Calculated properties

CH3OH adsorbed on Ir(111) precovered with 9.7 O per nm², 1.03 nm² cell / rev-vdW-DF2 (remark: the layer rearranges into a higher form than its reference, and a lower one may exist; the search may have missed a lower arrangement of the layer) / shortest interfacial O–Ir bond, adsorbate O to surface Ir 2.24 angstrom / maximum C-H bond length within the adsorbate 1.10 angstrom / d(C–O) in the adsorbate 1.45 angstrom / d(O–H) in the adsorbate 0.98 angstrom